First-principles data

clean Ru(0001), reaction PhSH → SPh* + H* (by S-H scission; PhSH = benzenethiol), 1.01 nm² periodic slab, gas held at 10 Pa
functional: transition-state theory on r2SCAN+rVV10
remark: this method missed its lab check on sticking probabilities; the saddle may be that of another motion
Arrhenius activation energy of the reaction from the adsorbed state (250 °C): 0.28 eV
log10 of the prefactor of the reaction from the adsorbed state in s⁻¹ (250 °C): 12.5
log10 of the rate constant of the reaction from the adsorbed state in s⁻¹ (250 °C): 9.8
log10 of the reverse rate constant in s⁻¹ (250 °C): -3.2
log10 of the reaction probability per collision (250 °C): 0.0

non-crystalline Si₃N₄ with 4.3 surface NH₂ and 4.3 surface NH per square nanometer, reaction N-H* + Hf(OtBu)4 → N-Hf(OtBu)3* + tBuOH (Hf(OtBu)4 = tetrakis(tert-butoxo)hafnium) at a full inhibitor layer of acetic acid (bound by AcOH + NH2* → C2H3O2* + NH3; 4.3 per nm²), 1.16 nm² periodic slab, gas held at 10 Pa
functional: transition-state theory on HSE06-D3(BJ)//r2SCAN+rVV10
remark: not checked against measurements; crowded by its periodic images; from a constrained structure, not a true saddle; its edge-sharing tetrahedra may be unusually reactive; one patch of a glass that a learned potential made; the slab has a lower form; with estimated vibrations
Arrhenius activation energy of the reaction from the adsorbed state (250 °C): 2.70 eV
log10 of the rate constant of the reaction from the adsorbed state in s⁻¹ (250 °C): -16.0

amorphous SiO₂ surface bearing 4.1 OH groups per nm², reaction O-H* + HfCl4 → O-HfCl3* + HCl at a full inhibitor layer of dichlorodimethylsilane (bound by SiMe2Cl2 + H* → SiC2H6Cl* + HCl; 2.8 per nm²), less one molecule per cell,, 1.45 nm² periodic slab, gas held at 10 Pa
functional: transition-state theory on rev-vdW-DF2//r2SCAN+rVV10
remark: not checked against measurements; one patch of a glass that a learned potential made; the slab has a lower form; with estimated vibrations
Arrhenius activation energy of the reaction from the adsorbed state (250 °C): 0.64 eV
log10 of the rate constant of the reaction from the adsorbed state in s⁻¹ (250 °C): 6.9
log10 of the reverse rate constant in s⁻¹ (250 °C): 11.9
log10 of the reaction probability per collision (250 °C): -4.3

clean Cu(111), reaction [C4H9S]* + AlCl3 → Cl* + [C4H9S]AlCl2* at a full inhibitor layer of butanethiol (bound by BuSH → C4H9S* + ½ H2; 6.1 per nm²), less one molecule per cell,, 1.48 nm² periodic slab, gas held at 10 Pa
functional: transition-state theory on r2SCAN+rVV10
remark: not checked against measurements; from a constrained structure, not a true saddle; the top may be a constrained point on the way into the layer; with estimated vibrations
Arrhenius activation energy of the reaction from the adsorbed state (250 °C): 0.31 eV
log10 of the prefactor of the reaction from the adsorbed state in s⁻¹ (250 °C): 12.1
log10 of the rate constant of the reaction from the adsorbed state in s⁻¹ (250 °C): 9.1
log10 of the reverse rate constant in s⁻¹ (250 °C): 4.9
log10 of the forward rate per site in s⁻¹, ignoring the reverse reaction (250 °C): 1.8